monoclinic Mo2As3 (space group C2/m, monoclinic) | r2SCAN meta-GGA | smallest first-neighbour distance of molybdenum 2.511 angstrom | longest Mo bond length in the first coordination shell 3.279 angstrom
monoclinic Y5Mo2O12 (space group C2/m, monoclinic) | r2SCAN meta-GGA | smallest first-neighbour distance of molybdenum 1.917 angstrom | longest Mo bond length in the first coordination shell 2.119 angstrom
TaMo3Se6Te2 (space group Cm) | r2SCAN+D3(BJ) | smallest first-neighbour distance of molybdenum 2.531 angstrom | longest Mo bond length in the first coordination shell 2.726 angstrom
monoclinic Mo2ReS4Se2 (space group Cm, monoclinic) | r2SCAN+D3(BJ) | smallest first-neighbour distance of molybdenum 2.381 angstrom | longest Mo bond length in the first coordination shell 2.531 angstrom